First-principles data

[r²SCAN] K₄Mn₇As₆ (potassium manganese arsenide) (P-4m2): formation energy = -0.60 eV atom⁻¹
[r²SCAN] Ba₂TaO₃(BO₃) (P2₁): formation energy = -3.15 eV atom⁻¹
[r2SCAN+U] K3Cr4F12 (Amm2): cell volume per atom = 14.3 Å³ per atom
[r²SCAN] Cs-Mn-Ag compound Cs₂Mn₃Ag₁₄ (R-3m): cell volume per atom = 21.0 Å³ per atom
[r²SCAN] TlReCl₆ (thallium rhenium chloride) (F-43m): formation energy = -0.94 eV atom⁻¹
[PBE] Sc-Hf-Ni compound ScHf₃Ni₂ (Fmm2): modulus of rigidity = 20 GPa, modulus of elasticity = 56 GPa
[r2SCANh] β-tin germanium (I4₁/amd): theoretical bandgap = 0.00 eV
[PBE] Li₆CuO₂(O₂)₄ (Cm): magnetization M = 0.05 μB/atom
[r2SCAN+rVV10] CrMoAs2O6 (P-31c): theoretical direct band gap = 1.42 eV
[HSE06] trifluoroborane (P4₁2₁2): theoretical direct band gap = 10.90 eV
[HSE06] HBr₂ (C2/m): theoretical bandgap = 3.31 eV
[r²SCAN] Hf-Ni-Sn compound Hf₂Ni₂Sn (P4₂/mnm): cell volume per atom = 16.6 Å³ per atom
[r2SCAN+rVV10] CrCl₂·2H₂O (C2/m): cell volume per atom = 12.4 Å³ per atom
[r2SCAN+rVV10] RbTl2NbO4 (Imm2): magnetization M = 0.00 μB/atom
[r²SCAN] Li3CrO4Cl (P4/nmm): magnetization M = 0.00 μB/atom
[r²SCAN] La-Pd-Ga compound LaPd₂Ga (Cmcm): B_0 = 93 GPa
[r2SCAN+rVV10] Li₅ZnSnSb (lithium zinc tin antimonide) (P-6m2): formation energy = -0.53 eV atom⁻¹
[r2SCAN+rVV10] TlCuP2S6 (R3): density ρ = 4.05 g/cm^3, formation energy with respect to competing phases = 59 meV/atom, cohesive energy E_c = 3.51 eV atom⁻¹
[r2SCAN+U] Cs2V2HBr5 (Amm2): magnetization M = 0.00 μB/atom
[r2SCAN+rVV10] HgAu₂Se₂ (mercury gold selenide) (Cmce) (remark: the crystal is unstable): negative of the reaction energy for O₂ uptake = 2.47 eV per molecule
[PBE] CeIr3Al2 (P6/mmm): magnetization M = 0.06 μB/atom
[r2SCAN+U] Cr₂O₃F (Pmn2₁): density ρ = 4.74 g/cm^3, total DOS at the Fermi energy = 0.187 per eV per atom
[PBEsol] NaCaCrF₆ (sodium calcium chromium fluoride) (P6₃22): formation energy = -3.10 eV atom⁻¹
[HSE06] KAgH₂ (potassium silver hydride) (I-42d): magnetization M = 0.00 μB/atom
[r²SCAN] Nb₃VS₆ (niobium vanadium sulfide) (P6₃22): cell volume per atom = 17.8 Å³ per atom
[PBE] Y-Al compound Y₃Al (Pm-3m): magnetization M = 0.00 μB/atom
[DD-r2SCANH with spin-orbit coupling] K₂Sr(O₂)₂ (I-42d): smallest vertical gap relative to the band gap E_g, both from DD-r2SCANH = 0.09 eV
[PBE] Na2La2Fe2Cl3 (P-3m1): cell volume per atom = 23.4 Å³ per atom
[r2SCAN+U] FeScO3 (Pnma): theoretical bandgap = 1.93 eV
[r2SCAN+U] Cs₂KMnO₄ (cesium potassium manganese oxide) (Pmn2₁): formation energy = -1.79 eV atom⁻¹
[HSE06] TlIF₄ (I4/mcm): theoretical direct band gap = 4.46 eV
[r2SCAN+rVV10] CoSbSe₂S (Pnma): cell volume per atom = 20.6 Å³ per atom